First-principles data

## a Si dangling bond (backed by three O) near the interface of SiO2 on Si0.75Ge0.25(001) strained to Si, 3.6 Å into the amorphous SiO2 from interface 2, total charge 0, reaction: Si-H + NH3 → Si-NH2 + H2
r2SCAN results
remark: one path at one site in one model; not checked against measurements
transition-state energy ETS referenced to the isolated neutral passivated dangling bond and NH3(g): 1.39 eV

## first reaction intermediate formed when H3PO4 breaks the Ga-P bond of Ga(OH)2(H2O)-PH2 (a model cluster for GaP) in water, 2 further explicit waters, etchant at 1 mol/L, a path on which the metal first binds the new group; at this point: with the bond whole and a new group other than water on the metal
ωB97M-V/SMD//B3LYP-D4 results
Wiberg bond index of the Ga–P bond to the leaving group: 0.98
net atomic charge of the gallium centre from intrinsic atomic orbitals: 1.11 e
IAO charge on the leaving P: -0.19 e

## tetragonal Nb4N3 [I4/mmm], vanadium diffusion by exchange with a vacancy, on the Nb sublattice, in a pair with one Nb vacancy
optB86b-vdW on r2SCAN geometries results
V magnetic moment in the lowest-energy configuration: 0.38 Bohr magnetons

## bare Co(0001), Hf atom (bonded to 4 Br, and to 3 Co of the surface) of intact adsorbed HfBr4, coverage 1.19 per nm²
r2SCAN ΔSCF on r2SCAN+rVV10 geometries results
remark: its lab check passed, but had no case like this; its calibration, in a metal, may not carry over; about the mean of a spin-split line; less sure for a transition metal in a compound
Hf 4f7/2 binding energy (referenced to the Fermi level, calibrated to one measured line): 15.63 eV

## RuSi [Pm-3m], Au on Si's site, rich limits set by the pure elements or spontaneous vacancies, ignoring other compounds
PBEsol on r2SCAN geometries results
remark: not checked against measurements; may not be converged with the cell's size
dissolution energy of Au from bulk Au (Ru-rich): 1.90 eV
dissolution energy of Au from bulk Au (Si-rich): 2.82 eV

## a Ge dangling bond (backed by two Si and one Ge) near the interface of SiO2 on relaxed Si0.25Ge0.75(001), 0.9 Å into the Si0.25Ge0.75 from interface 1, total charge 0, reaction: Ge• + H2O → Ge-OH + H
HSE06 + transition-state theory with a kT/h prefactor results
remark: one path at one site in one model; the released atom ends up bonded, not free; the products have a lower arrangement; not checked against measurements
log10 of the ZPE-corrected reverse rate constant in s⁻¹ at 125 °C: 8.3
log10 of the ZPE-corrected reverse rate constant in s⁻¹ at 400 °C: 10.4

## In-Ga-Zn oxide (amorphous, 1:4:1 metal atomic ratio), In atom (bonded to 5 O; 3.46 Å from the defect) at interstitial H (charge -1; as H on metal; nearest metals Ga at 1.6 Å, Zn at 2.7 Å, Ga at 3.1 Å, Ga at 3.2 Å and Zn at 3.3 Å)
HSE06 on r2SCAN geometries results
remark: such values missed their lab check, which had only other elements; a learned potential made the glass; usually not the lowest form at this charge
nuclear quadrupole interaction constant C_Q(¹¹⁵In): -267 MHz

## rs-GaN with 16.7 cation% Be and 16.7 cation% Zr, relaxed lattice parameters and positions (zero stress), one Ga32Be8Zr8N48 SQS, no configurational averaging
r2SCAN+rVV10 results
mean net Bader charge of Ga: 1.70 e
mean net Bader charge of Zr: 2.40 e
mean net Bader charge of Be: 1.72 e
mean net Bader charge of N: -1.82 e

## Si, Zn–S defect pair (Zn_Si–S_Si), charge +1, spin 1/2, about Cs symmetry, nucleus: Zn with 3 Si at 2.34 to 2.41 Å and 1 S at 2.59 Å, part of the defect, 2.41 Å from the atom with the most spin
HSE06 results
remark: probably depends on the cell's size
Voronoi spin population of the atom: 0.117 electrons
s-projected spin magnetization within the atom's PAW sphere: -0.003 electrons
p-projected spin magnetization within the atom's PAW sphere: 0.058 electrons
d-projected spin magnetization within the atom's PAW sphere: 0.008 electrons

## a-SiO2 slab with a surface OH concentration of 4.1 per nm², reaction O-H* + Ta(NMe2)5 → O-Ta(NMe2)4* + HNMe2 (first ligand exchange), cell area 1.45 nm²
HSE06-D3(BJ)//r2SCAN+rVV10 results
remark: r2SCAN+rVV10 missed its lab check on barriers; a barrierless path may exist; a lower path may exist; one patch of a glass that a learned potential made
reaction barrier with respect to the adsorbed initial state: 0.03 eV
transition-state energy relative to the separated reactants: -1.26 eV
backward activation energy from the adsorbed product complex: 0.61 eV
overall barrier height including desorption, max(Ej − Ei) over all states i and later states j: 0.21 eV

## wurtzite BeO [P6_3mc], Ti in an interstitial position (Ti_i)
DD-RSH-CAM results
d_min(Ti–O), q = +4: 1.81 Å
d_min(Ti–Be), q = -3: 1.98 Å
d_min(Ti–Be), q = -4: 1.95 Å

## bare Rh(111) substrate, ordered monolayer of the phosphonic acid C6H7O3P (R-PO(OH)2 → RPO3H* + ½ H2, R = phenyl), 2-molecule cell, 4.6 molecules/nm²
rev-vdW-DF2 results
remark: this kind of calculation missed its lab check; such changes were mostly too negative
change in work function after coating (Δφ): -2.38 eV

## amorphous In-Ga-Zn oxide (In:Ga:Zn = 3:1:1), In atom (neighbours O at 2.13, 2.16, 2.19, 2.20, 2.22 and 2.53 Å; nearest metal Zn at 3.24 Å; 5.16 Å from the defect) at an O vacancy holding one H (charge 0; as H on metal; the missing O was bonded to 2 In and 1 Zn; nearest metals In at 1.9 Å, Zn at 2.0 Å, In at 2.5 Å, Ga at 3.3 Å and In at 3.5 Å)
HSE06 on r2SCAN geometries results
remark: a learned potential made the glass; it may ionize in a larger cell; this form is never the stable one in HSE06
s-projected atomic spin population (PAW sphere): 0.004 electrons
p-projected spin density integrated over the atomic PAW sphere: 0.002 electrons
local d spin magnetization in the PAW sphere: 0.000 electrons

## 4H-SiC, Ru in an interstitial position (Ru_i), total magnetization (μB): 0 for q = 0, 1 for q = -1
HISS results
remark: one charge is never the lowest (negative U); this method missed its lab check
acceptor ionization energy (0/-1): 2.57 eV
(0/-1) charge transition level below the CBM: 1.11 eV

## the reaction HF* → F* + H* on Al/Ir-terminated IrAl(110) precovered with 11.7 F per nm², 1.02 nm² cell
RPBE//rev-vdW-DF2 results
remark: the layer has a lower arrangement that the search missed; the surface itself rearranges; counts from the reactant's rearranged layer; the top may be too high, as its layer is in a higher form than the reactant's; may include a further rebuilding of the surface
transition-state destabilization relative to the clean surface, both energies referenced to the gas (positive = less stable): 0.51 eV

## a-Ga-Zn-O (cation ratio Ga:Zn = 2:1), Ga atom (bonded to 4 O; 3.95 Å from the defect) at interstitial H (charge -1; as a hydroxyl; nearest metals Ga at 2.5 Å, Zn at 2.5 Å, Ga at 2.5 Å, Ga at 2.7 Å and Ga at 2.8 Å)
LAK on r2SCAN geometries results
remark: such values missed their lab check; a learned potential made the glass; metals trap two of the electrons
⁷¹Ga quadrupole coupling C_Q (eQV_zz/h): 11.7 MHz

## oxygen vacancy (V_O) in the vicinity of the GeO2/Ge(001) interface, d = 0.9 Å from interface 2 into a-GeO2, local coordination 2 × Ge
HSE06 results
remark: one site in one model
total spin magnetisation in charge state +2: 0.00 Bohr magnetons
shortest Ge···Ge separation across the vacancy, charge state +2: 4.04 Å

## a-In-Zn-O (cation ratio In:Zn = 1:5), Zn atom (bonded to 4 O; 3.52 Å from the defect) at interstitial H (charge -1; as a hydroxyl; nearest metals Zn at 2.0 Å, Zn at 2.3 Å, Zn at 2.5 Å, Zn at 2.5 Å and Zn at 2.8 Å)
r2SCAN results
remark: such values missed their lab check; a learned potential made the glass; it may ionize in a larger cell; metals trap two of the electrons, and in HSE06 such forms are almost never as stable as charge +1; the sign means little, as η is near 1
⁶⁷Zn quadrupolar coupling constant C_Q: 18.6 MHz
η (EFG): 0.94

## β-Si3N4(0001) slab capped with 6.0 OH/nm² and 6.0 NH/nm², etch step (*N)2SiF2 + HCl(g) → (*N)SiClF2 + *NH (HCl breaking the Si-N back bond; once the site has reacted with 1 HF; the site also has a dative bond to *NH2), cell area 1.50 nm²
rev-vdW-DF2//r2SCAN+rVV10 results
remark: not checked against measurements; a proton is already shared or passed in the adsorbed state; other bonds change too; the surface is metastable, as it has a lower form
reactant adsorption energy (negative if bound): -0.56 eV

## bcc Mo Σ5 (310)[001] symmetrical tilt grain boundary containing Ag, solute coverage 1.27 atoms/nm²
RPBE results
remark: the same calculation in r2SCAN missed its lab check
segregation energy at the most stable site, relative to the most stable site in bulk Mo (negative = bound): -0.70 eV

## AlCpI2 adsorbed on Al-terminated Ni2Al3(10-11)
r2SCAN+rVV10//rev-vdW-DF2 results
remark: the same calculation in rev-vdW-DF2 missed its lab check; an adsorbate's ring lies on the surface, and has nearly left its metal; some starts fell apart, so it may be short-lived
adsorption energy E_ads (negative = bound): -2.79 eV
formation energy relative to Al(s), CH4(g), HI(g) and H2(g): 1.65 eV

## antipolar orthorhombic (Pbca) ZrO2 with Ga on 6.25% of the cation sites and compensating vacancies on 1.56% of the O sites, clamped to the polar phase's (111) plane at 0% biaxial strain, in its own lowest orientation, one quasi-random Zr30Ga2O63 cell
PBEsol results
remark: not checked against measurements
pseudocubic lattice parameter, shortest axis: 5.010 Å
bpc (apc ≤ bpc ≤ cpc): 5.075 Å
longest pseudocubic axis: 5.232 Å

## Pt/a-ZrO2/Pt junction with (111)-oriented electrodes, O atom (bonded to 3 Zr at 2.15 to 2.46 Å and 1 Pt at 2.16 Å; 2.2 Å into the amorphous ZrO2 from the electrode's outer plane) in a stack
PBEsol ΔSCF on r2SCAN geometries results
remark: atoms' shifts narrowly missed their lab check; one small model of the interface; the shift's zero is unsure by a few tenths of an eV
ΔEB(O 1s) relative to the a-ZrO2 average taken 3–5.5 Å from the metal electrode: 0.40 eV
O 1s core-level shift in the initial-state approximation with respect to the mean line in the amorphous ZrO2 between 3 and 5.5 Å from the metal: 1.02 eV
core-hole screening contribution to the O 1s shift with respect to the average line in the amorphous ZrO2 between 3 and 5.5 Å from the metal: -0.62 eV

## In-Ga-Zn oxide (amorphous, 1:1:4 metal atomic ratio), In atom (bonded to 5 O; to 4 O without the defect; 3.18 Å from the defect) at an O vacancy holding one H (charge +1; as H on metal; the missing O was bonded to 1 In and 2 Zn; nearest metals Zn at 1.7 Å, Zn at 1.7 Å, Zn at 2.8 Å, In at 3.0 Å and In at 3.3 Å)
LAK on r2SCAN geometries results
remark: such values missed their lab check, which had only other elements; a learned potential made the glass; includes a lasting rearrangement of the glass
nuclear quadrupole interaction constant C_Q(¹¹⁵In): 220 MHz